Simulation summary

Ta2Pt2S6TeSe, sheet by MACE-MPA-0 (machine-learned potential) → enthalpy of mixing from the two-dimensional end members TaPtS3Se and TaPtS3Te of the same structure type 3.618 meV/atom